formula	space group	theory	atomic volume [Å³ per atom]
Ge1 Pb1 Si4	#156	r²SCAN	23
Pt3 Y1 Zr2	#123	GGA-PBEsol	19